{"formula": "ScB3S6", "sg": "No. 188", "xc": "r2SCAN+rVV10", "formation energy [eV per atom]": -0.85}
{"formula": "CaY2Ag2O5 (calcium yttrium silver oxide)", "sg": "No. 11", "xc": "DFT (r2SCAN)", "formation energy [eV per atom]": -2.62}
{"formula": "Cu5GaO4", "sg": "C2", "xc": "DFT (r2SCAN)", "formation energy [eV per atom]": -0.73}
{"formula": "Sc2WN4", "sg": "Pmma", "xc": "DFT (r2SCAN)", "volume [Å³ per atom]": 12.7}
{"formula": "NiFeHTeO6", "sg": "No. 4", "xc": "r2SCAN+U", "theoretical band gap [eV]": 2.06}
{"formula": "Ni16O15(OH)2", "sg": "No. 2", "xc": "r2SCAN+U+rVV10", "volume [Å³ per atom]": 8.8}
{"formula": "Sb3S4", "sg": "Pnma", "xc": "r2SCAN+rVV10", "net magnetic moment [μB per atom]": 0.00}
{"formula": "Ni3Cu", "sg": "I4/mmm", "xc": "DFT (r2SCAN)", "net magnetic moment [μB per atom]": 0.48}
{"formula": "LiGe2P3", "sg": "Cmc21", "xc": "hybrid DFT (HSE06)", "volume [Å³ per atom]": 20.4}
{"formula": "Gd2Ni2O5 (gadolinium nickel oxide)", "sg": "No. 11", "xc": "DFT (r2SCAN)", "formation energy [eV per atom]": -2.50}
{"formula": "Cu2AuSn intermetallic", "sg": "No. 59", "xc": "DFT-PBEsol", "formation energy [eV per atom]": -0.04}
{"formula": "Ti8AlC4", "sg": "I4/m", "xc": "DFT (r2SCAN)", "volume [Å³ per atom]": 13.4}